beta-GaSe (P63/mmc), sheet, 2 layers; PBE+rVV10L; EA: 4.0 eV [lab value: GaSe (phase not stated): electron affinity 3.35 eV]
Mn₂AlAs (100) surface (P2₁), film thickness 4.7 Å; PBE; electronic DOS in a window of about ±0.2 eV centered on the Fermi energy: 0.584 states/eV per atom; spin polarization ratio near the Fermi energy: -9.90 %; maximum local spin moment: 3.081 μ_B
PbCdSeTe (R3m), (11-20) surface, 8.5 Å film; r2SCAN; mean nearest-neighbor separation: 2.735 Å; slab thickness d between the centres of the outermost atoms: 7.675 Å; minimum atomic pair distance r_min: 2.637 Å
ordered W₀.₂₅Mo₀.₇₅S₁.₅Se₀.₅ (P3m1), neutral sulfur-on-selenium antisite defect (S_Se) (next to 3 Mo), 36 atoms per supercell; PBE+D3(BJ); mean outward relaxation of the nearest neighbours around the defect: -0.030 Å; displacement d_max of the most displaced host atom: 0.031 Å
Pb₄SnSe₂Te₃ (Cm), neutral vacancy on the lead sublattice (V_Pb) (site 2 of 4), pure-element reservoirs, 30-atom supercell; PBEsol; formation energy E_f: 1.8 eV
YBi2SbS6 (Cm), sheet, 1 layer; PBE+D3(BJ); mean nearest-neighbor separation: 2.671 Å; z_max − z_min of the atomic positions: 6.433 Å; cell parameter a: 3.945 Å; unit-cell edge length b: 6.939 Å
hexagonal close-packed Al (101̄0) surface, film thickness 14.8 Å; MS2; electronic DOS in a window of about ±0.4 eV centered on the Fermi energy: 0.438 states/eV per atom
spinel ZnFe₂O₄ (Fd3̄m); PBEsol (remark: not the ground state; doubtful); magnetization M: 1.1 μ_B/atom
ordered TaAs₀.₅P₀.₅, thin (010)-oriented layer, t_film ≈ 8 Å, surface ∥ parent {100}_tet, Bi replacing the outermost As; LDA; electronic DOS in a window of about ±0.2 eV centered on the Fermi energy: 0.445 states/eV per atom
WSTe (P6₃mc), 2D slab, number of layers: 4; PBE+D3(BJ); mean nearest-neighbor separation: 2.521 Å; z_max − z_min of the atomic positions: 22.75 Å; mean interlayer distance: 6.447 Å
ordered MgCd₀.₅Zn₀.₅SO (Pm); r2SCAN; harmonic mean of the directional hole effective masses: 0.698 m0
Ca₂Pd₃Ge (R3̄m), neutral palladium-on-germanium antisite defect (Pd_Ge), pure-element reservoirs, 24-atom supercell; PBEsol; formation energy E_f: 0.6 eV